Calculated properties

Formula & Symmetry & Case & Functional & Calculated minimum direct band gap [eV] & experiment \\
\hline
zinc-blende magnesium telluride & - & +1.6% uniaxial strain parallel to [001] & mTASK & 5.282 & unstrained MgTe (zincblende, F-43m): band gap 3.4 eV (direct, low temperature) \\
anhydrous calcium sulfate & Cmcm, orthorhombic & - & hybrid DFT (HSE06) & 7.577 & - \\
MgAg2SiS4 & I-42m & - & B3PW91 & 3.065 & - \\
Ba3SrTa2O9 & P-3m1, trigonal & - & TM & 3.581 & - \\